Task: estimate the r2SCAN+U result for orthorhombic FeGaF5 [Immm].
Answer: Fe 3d orbital occupancy per atom 6.1, DOS-weighted average of E − E_VBM over occupied Fe 3d states -3.10 eV, Ga 4s orbital occupancy per atom 0.4, DOS-weighted average of E − E_VBM over occupied Ga 4s states -8.67 eV, Ga 4p orbital occupancy per atom 0.5 and DOS-weighted average of E − E_VBM over occupied Ga 4p states -6.33 eV

Q: What does r2SCAN give for tetragonal LaRuIrB2 [I-4m2]?
A: The La 5d orbital occupancy per atom is 1.9, the mean energy of the filled lanthanum 5d states measured from the Fermi level is -2.74 eV, the La 4f orbital occupancy per atom is 0.2, the mean energy of the filled lanthanum 4f states measured from the Fermi level is -2.25 eV, the Ru 4d orbital occupancy per atom is 7.2 and the mean energy of the filled ruthenium 4d states measured from the Fermi level is -2.91 eV.

Task: estimate the r2SCAN result for tetragonal Ag2CdSiO4 [I-4].
Answer: Ag 4d orbital occupancy per atom 9.9, DOS-weighted average of E − E_VBM over occupied Ag 4d states -2.52 eV, Cd 4d orbital occupancy per atom 9.9, DOS-weighted average of E − E_VBM over occupied Cd 4d states -7.83 eV, Si 3p orbital occupancy per atom 0.9 and DOS-weighted average of E − E_VBM over occupied Si 3p states -5.06 eV

Q: What does r2SCAN give for monoclinic Ca8Zn2Ga [Cm]?
A: The Zn 3d orbital occupancy per atom is 10, the mean energy of the filled zinc 3d states measured from the Fermi level is -7.19 eV, the Ga 4s orbital occupancy per atom is 1.7, the mean energy of the filled gallium 4s states measured from the Fermi level is -5.73 eV, the Ga 4p orbital occupancy per atom is 3.8 and the mean energy of the filled gallium 4p states measured from the Fermi level is -1.15 eV.